Within PBEsol on r2SCAN geometries, an excess Ni atom in non-crystalline In$_2$O$_3$ (charge state +3, averaged over cells) (remark: not checked against measurements; a learned potential made the glass; a lower path may be missing) is found to have a ΔE‡ for 10 Å migration from the lowest-energy site of 2.41 eV.